Calculated properties

According to PET-OMAD-S (machine-learned potential), Cd5HgS3Se3 (Cm) has an incompressibility of 54 GPa. At the DFT (PBEsol) level, Hf$_{4}$N$_{5}$Nb (I4/m) shows an incompressibility of 291 GPa.